Task: estimate the r2SCAN on r2SCAN+rVV10 geometries result for an isolated slab with 6 metal-atom layers built from bulk P42/nmc HfO2 in the (101) orientation (indexed on a 3.6 × 3.6 × 5.2 Å cell, bare, doped with 1 Ce for Hf per 45 Å² cell, dopants in the outermost cation layer) (remark: the same calculation in r2SCAN+rVV10 missed its lab check; the doped film is only metastable).
Answer: segregation energy from the film's middle (negative if favorable) -1.199 eV per Ce